| Formula | Space group | Functional | Remark | E$_f$ [eV/atom] |
|---|---|---|---|---|
| RhAgCu2 | Pmm2 | r2SCAN+rVV10 | doubtful: it includes the strain energy of another functional's geometry | 0.1 |
| monoclinic BaGe$_3$Te$_4$ | #6 | r²SCAN | - | -0.5 |
| rhombohedral MgFeSn$_2$O$_6$ | #146 | r2SCAN+rVV10 | doubtful: it includes the strain energy of another functional's geometry | -2.0 |
| rhombohedral RaNiCl$_6$ | #166 | HSE06 | - | -1.2 |
| trigonal NiAgPd$_2$Au$_2$ | #156 | LDA | doubtful: it includes the strain energy of another functional's geometry | 0.1 |
| monoclinic SnPt$_3$S$_8$ | #12 | r2SCAN+rVV10 | - | -0.5 |
| MgSc2CSn | P4/mmm | BLYP | - | -0.6 |
| AgPbSeBr | P4/nmm | rVV10 | - | -0.1 |